DFT results

We ran LAK on r2SCAN geometries on a Zn atom (neighbours O at 1.99, 2.03, 2.21 and 2.42 Å; H at 1.82 Å; nearest metal Ga at 3.00 Å; 1.82 Å from the defect) at an O vacancy holding one H (charge 0; as H on metal; the missing O was bonded to 2 Ga and 1 Zn; nearest metals Ga at 1.9 Å, Ga at 2.0 Å, Zn at 2.3 Å, Ga at 3.2 Å and Ga at 3.3 Å) in a-GaZnO (Ga:Zn = 5:1) (remark: not checked against measurements; a learned potential made the glass; it may ionize in a larger cell; the isotropic part lacks core polarization; this form is never the stable one in HSE06) and found that its isotropic part of the ⁶⁷Zn hyperfine interaction is 23.8 MHz, its principal ⁶⁷Zn hyperfine coupling constant of smallest magnitude is 21.9 MHz, its principal ⁶⁷Zn hyperfine coupling constant of intermediate magnitude is 22.7 MHz and its principal value of A(⁶⁷Zn) with the largest magnitude is 26.8 MHz.
We ran r²SCAN on S replacing Al at the coincidence interface of RhAl(110) with O-terminated α-quartz SiO$_2$(0001) (substituting for Al 0.2 Å from the interface plane, towards the SiO2, one solute atom per 1.25 nm², matched at 10:6 surface cells, rotated by 0°, SiO2 strained by 0.9% and -1.1%) (remark: not checked against measurements; an idealized interface, with no sites tried inside the SiO2; the partner has distorted; a lower structure may exist; the solute relaxes over 1 Å off that site) and found that its energy of the segregated solute minus that of the solute on a substitutional site in bulk RhAl is -2.30 eV.
When the gas-phase dissociative ionization e⁻ + P(tBu)Cl2 → PCl2 + tBu⁺ + 2 e⁻ is calculated with ωB97M-V//ωB97X-D3(BJ) (remark: not checked against measurements), the minimum energy thermochemically required for the reaction at 0 K is 9.40 eV.
We ran r2SCAN ΔSCF on r2SCAN+rVV10 geometries on a surface Mo atom (bonded to 10 Mo, and to C of the adsorbate; level with the adsorbate-free surface's top heavy atom; one of 3 alike) beside the adsorbed product of the step NMe2* → NMe* + CH3* (earlier: NMe2 is adsorbed alone) on clean Mo(110) (0.89 nm⁻² coverage) (remark: its lab check passed, but had no case like this; the product may have lower forms) and found that its Mo 3d5/2 core-electron binding energy (CEBE) from E$_F$ on a scale anchored to one measured line is 227.75 eV, its Mo 3d5/2 CLS relative to the substrate component is -0.14 eV, its Mo 3d5/2 BE shift from the substrate line (initial-state part only) is -0.02 eV and its final-state relaxation term in BE(Mo 3d5/2) − BE(substrate Mo 3d5/2) is -0.12 eV.
We ran LAK on NbO in Pm-3m (r2SCAN-optimized geometry) and found that its Fermi velocity averaged over the Fermi surface is 6.61 ×10⁵ m/s.
We ran B2GP-PLYP-D3(BJ)//ωB97X-D3(BJ) on the gas-phase dissociation C2F5Br → C2F5 + Br (parent molecule: bromopentafluoroethane) (remark: not checked against measurements) and found that its D_0 is 2.80 eV.
We ran HSE on Ta substitutional at the Mo site of freestanding single-layer 2H-MoS$_2$ (remark: the spin is unsure; such sites, shapes and spins missed their lab check) and found that its total spin moment, charge state +1 is 2 Bohr magnetons.
We ran ωB97X-D3(BJ) on the gas-phase reaction Hf(CH3)2Cp2 + SiH3NHSiH3 → Hf(N(SiH3)2)(CH3)Cp2 + CH4 (second reactant: a molecular model of an imide bridge; surface modeled: silicon nitride) and found that its new Hf–N bond length in the first product is 2.09 Å, its Mayer bond order between the newly bonded Hf and N atoms in the first product is 0.84, its Hirshfeld stockholder charge on the first product's hafnium atom is 0.58 e, its d(H–C) of the new bond in the second product is 1.10 Å and its H–C Mayer bond order in the second product (new bond) is 1.00.
When a Hf atom (bonded to 6 O at 2.02 to 2.22 Å; 2.4 Å from the defect's centre; 1.5 Å into the monoclinic HfO2 from the interface) at an O vacancy (charge -1; spin moment 1 μB; 0.2 Å into the monoclinic HfO2 from the interface) in a stack of HfO$_2$ (monoclinic, (001) orientation) on SiO$_2$ (amorphous) is calculated with PBEsol ΔSCF on HSE06 geometries (remark: atoms' shifts narrowly missed their lab check; one small model of the interface; the frozen core made Hf's shifts 21% too large in test molecules), the ΔE$_B$^initial(Hf 4f) vs. the same atom without the defect is -0.74 eV and the final-state contribution to the Hf 4f core-level shift relative to the same atom without the defect is -0.45 eV.
We ran RPBE//rev-vdW-DF2 on the reaction TiCpCl3(g) + 5/2 [AlCl3]2(g) + 15/2 H2(g) → Al3Ti(s) + AlCp(g) + AlCl3(g) + 15 HCl(g) (remark: this method missed its lab check, putting depositions too far uphill) and found that its ΔE$_{rxn}$ (electronic) is 17.42 eV, its ΔG$_{rxn}$ (200 °C, each gas at 1 bar) is 12.99 eV, its ΔG$_{rxn}$ (300 °C, each gas at 1 bar) is 12.10 eV and its ΔG$_{rxn}$ (400 °C, each gas at 1 bar) is 11.23 eV.
We ran rev-vdW-DF2//r2SCAN+rVV10 on Hf(NEtMe)4 adsorbed on hydroxylated monoclinic HfO2(-111), with 2.3 terminal OH and 2.3 bridging OH per nm² (not dissociated, surface concentration 0.76E14 cm-2) (remark: not checked against measurements) and found that its adsorption energy, defined as E(adsorbate/surface) − E(surface) − E(free adsorbate) is -1.77 eV.
When the reaction Sb (second layer) + Si (top layer) → Sb (top layer) + Si (second layer) (direct exchange between the top two layers; the two bonded atoms swap places directly, with no adatom or vacancy to help) on biaxially strained (+1.5%) clean Si(001)-(2×1) (2.44 nm² supercell) is calculated with rev-vdW-DF2//r2SCAN+rVV10 (remark: not checked against measurements; a bare dimer is flat rather than buckled in some state; on this stretched face a flat dimer may be lower), the energy change of the reaction is -0.85 eV.
When β-Si$_3$N$_4$(0001) terminated by 6.0 NH$_2$ and 6.0 NH per nm², after substitution of 2.0 NH$_2$ per nm² by Br (1.50 nm² supercell) is calculated with HSE06//r2SCAN+rVV10, the vacuum potential energy step change from the unmodified surface, relative to the deep-slab potential is 0.96 eV.
We ran transition-state theory with Eckart tunneling on r2SCAN-D4//ωB97X-D3(BJ) on the gas-phase silylation reaction SiCl(CH$_3$)$_3$ + Si$_2$H$_6$ → CH$_3$Si(CH$_3$)$_2$SiH$_3$ + SiH$_3$Cl (remark: not checked against measurements) and found that its decadic logarithm of the reaction rate constant in cm³ per molecule per second at 100 °C in the high-pressure limit is -50.6, its decadic logarithm of the reaction rate constant in cm³ per molecule per second at 200 °C in the high-pressure limit is -43.0, its decadic logarithm of the reaction rate constant in cm³ per molecule per second at 300 °C in the high-pressure limit is -38.1 and its decadic logarithm of the reaction rate constant in cm³ per molecule per second at 400 °C in the high-pressure limit is -34.6.
We ran DD-RSH-CAM on an interstitial Cl atom in 3C-SiC and found that its nearest-neighbour distance d$_{NN}$ of Cl (neighbour: C), charge +1 is 1.66 Å and its nearest-neighbour distance d$_{NN}$ of Cl (neighbour: C), charge 0 is 1.67 Å.
We ran r²SCAN on an O atom (bonded to 1 In, 1 Ga and 1 Zn; 3.99 Å from the defect) at interstitial H (charge -1; as a hydroxyl; nearest metals Zn at 2.3 Å, Zn at 2.4 Å, Ga at 2.5 Å, Ga at 2.6 Å and In at 2.6 Å) in amorphous In-Ga-Zn oxide (In:Ga:Zn = 3:1:1) (remark: not checked against measurements; a learned potential made the glass; it may ionize in a larger cell; metals trap two of the electrons, and in HSE06 such forms are almost never as stable as charge +1; without the cell's charged background, about 0.2 eV higher per unit of positive charge; with the core hole its sign may differ) and found that its O 1s BE shift (initial state only) vs. mean O BE of the defect-free film is 0.05 eV and its initial-state O 1s core-level binding energy shift relative to the same atom in the defect-free structure is 0.09 eV.
We ran ωB97M-V/C-PCM//B3LYP-D4 on the aqueous-phase reaction of HF, aided by H$_3$O⁺, with the silicon nitride model compound SiF$_3$-N(SiH$_3$)$_2$ to break the Si–N bond (reactants plus 3 explicit H2O, preformed etchant complex conc. 1 M, associative mechanism) (remark: this method missed its lab check) and found that its relative free energy of the product complex (PC) at 25 °C, with the sum of the isolated reactants set to zero is -33.5 kJ/mol.
We ran GGA-PBEsol on C$_{i}$ diffusion in alpha-Al$_2$O$_3$ (path: the lowest for long-range travel, charge -2) (remark: not checked against measurements) and found that its barrier height for migration is 1.98 eV, its volume of migration, defined as +∂E$_m$/∂p is 3.9 Å³, its biaxial strain sensitivity of the activation energy for migration, (001) plane, tension positive is 10 meV/%, its lower limit over orientations of the slope of hopping barrier versus tensile strain, uniaxial loading along [100] is -85 meV/% and its (∂E$_m$/∂ε)_max over orientations, uniaxial stress along [100], tension positive is 87 meV/%.
We ran harmonic transition-state theory on RPBE//rev-vdW-DF2 on the reaction RuO(chd)* → Ru(chd)* + O* on Ru(10-15) (chd: 1,3-cyclohexadiene) and found that its decadic logarithm of the forward rate coefficient in s⁻¹ at 200 °C is 7.4, its decadic logarithm of the forward rate coefficient in s⁻¹ at 300 °C is 8.5, its decadic logarithm of the forward rate coefficient in s⁻¹ at 400 °C is 9.3 and its base-10 logarithm of the per-site reverse rate constant in s⁻¹ at 300 °C and unit coverages is 2.5.
We ran GGA-PBEsol on the band of the rock of CH3 bonded to N (the 3rd highest in wavenumber of 3 such; 2 modes per cell) at the reacting site after the step SiMe3(NMe2) → SiMe3* + NMe2* on p(2×2) asymmetric-dimer phase of bare Si(100) (1.2 nm² surface cell) (remark: not checked against measurements; the product may have lower forms; rough, from few k-points) and found that its absolute IR intensity A per cell (E ∥ surface, both directions summed) is 16 km/mol.
When the reaction Ni(iPr-dad)2* → Ni(CH3CH(CH3)NCHCNCH(CH3)CH3)(iPr-dad)* + H* on Si-terminated NiSi2(111) (iPr-dad: 1,4-diisopropyl-1,4-diazabutadiene) is calculated with RPBE//rev-vdW-DF2, the E$_a$,app (from the gas-phase reactant) is 1.68 eV.
When the +2 charge state of a peroxide created by self-trapping of holes in a-In-Zn-O (In-to-Zn ratio of 1 to 2) (in the few-Å vicinity of a VBM O atom, initially threefold coordinated by Zn (1.87, 1.90, 1.92 Å)) is calculated with DD-PBE0 (remark: a learned potential made the glass; not checked against measurements, and a related check on crystals missed; a single hole may be bound too weakly; one site in one model), the correlation energy U including structural relaxation is -0.76 eV.
When an interstitial N2 molecule in amorphous InGaZnO4 of low density (4.75 g/cm³) (at a site beside a void where it rests at charge 0 as an N2 molecule, with N bonded to Zn at 2.35 Å, and N bonded to no metal, Fermi level at the conduction band minimum, against N2 gas) is calculated with HISS (remark: a learned potential made the glass; not checked against measurements; without dispersion; one site in one model), the E$_{form}$, charge state 0 is -0.11 eV.
We ran transition-state theory on ωB97M-V//PBE0-D3(BJ) on the gas-phase reaction Hf(nPr)Cl3 → HfHCl3 + propene (remark: not checked against measurements; the saddle lies below the separated products) and found that its log10 of the high-pressure-limit unimolecular rate constant k∞ in s⁻¹ at 200 °C is 0.0, its log10 of the high-pressure-limit unimolecular rate constant k∞ in s⁻¹ at 300 °C is 2.3 and its log10 of the high-pressure-limit unimolecular rate constant k∞ in s⁻¹ at 400 °C is 3.9.
We ran r2SCAN+rVV10 on the reaction SiH4(g) + H* → SiH3* + H2(g) (exchange with a surface group; the molecule's Si atom gives one of its own H atoms to the leaving group, and takes the surface's) at a surface Ga atom on H-covered GaN(0001) (H on three top atoms in four, 1.05 nm² cell) (remark: the saddle covers only part of the step) and found that its ZPE correction to the activation barrier, relative to the adsorbed state is -0.07 eV and its zero-point energy correction to the transition-state energy relative to the separated reactants is -0.03 eV.
We ran HSE06+D3(BJ)//r2SCAN+rVV10 on Cu_6/α-cristobalite SiO$_2$(101) with 4.9 single Si–OH groups per nm² (non-reacted adsorption configuration) (remark: the same calculation in r2SCAN+rVV10 missed its lab check; the flat form isn't level) and found that its energy of the heaped or upright form less the flat-lying form is -0.26 eV.
We ran r2SCAN-D4//ωB97X-D3(BJ) on the gas-phase dissociative electron attachment e⁻ + Mo(NtBu)Br2 → MoBr2⁻ + NtBu (remark: not checked against measurements) and found that its minimum energy thermochemically required for the reaction at 0 K is 2.32 eV.
When the polar Pca2₁ phase of Hf$_{0.5}$Zr$_{0.5}$O$_2$ with 6.25 cat.% Si ((111) film, 0% biaxial strain, Hf$_{15}$Zr$_{15}$Si$_2$O$_{64}$ SQS cell, homogeneous polarization switching via Pbcm with O crossing the cation planes) is calculated with DFT-LDA (remark: not checked against measurements), the polarization switching barrier is 176.3 meV per formula unit, the ΔE between final and initial polarization states, E$_{final}$ − E$_{initial}$, with dopants kept on their original sites is -3.4 meV per formula unit and the spontaneous polarisation along c, taken as half the switched charge is 79.3 μC/cm2.
When the gas-phase dissociation AlMe2(OMe) → AlMe2 + OCH3 is calculated with ωB97M-V//ωB97X-D3(BJ) (remark: not checked against measurements), the D_0 is 5.04 eV.
When an O atom (bonded to 3 In and 1 Ga; 2.47 Å from the defect) at interstitial H (charge +1; as a hydroxyl; nearest metals In at 2.5 Å, In at 2.6 Å, In at 2.7 Å, In at 2.9 Å and In at 3.1 Å) in amorphous In-Ga-Zn oxide (In:Ga:Zn = 10:1:1) is calculated with LAK on r2SCAN geometries (remark: such values missed their lab check; a learned potential made the glass; includes a lasting rearrangement of the glass), the ¹⁷O NMR quadrupolar coupling parameter C_Q is 2.54 MHz.
When the ligand exchange [V(H$_2$O)$_6$]³⁺ + Cl⁻ → [VCl(H$_2$O)$_5$]²⁺ + H$_2$O in water is calculated with ωB97M-V/SMD//B3LYP-D4 with no outer waters (remark: this method missed its lab check; the method's mean absolute error on like measurements is 8.1 log units), the decadic logarithm of the complexation constant at 25 °C is 11.1 and the Δ$_r$G° at 25 °C is -63.2 kJ/mol.
We ran PBEsol on r2SCAN geometries on interstitial Ir in amorphous Al$_2$O$_3$ (q = +1, cell-to-cell mean) (remark: not checked against measurements; a learned potential made the glass; a lower path may be missing; a saddle is unconfirmed) and found that its E$_m$ (10 Å, from lowest-energy site) is 3.13 eV.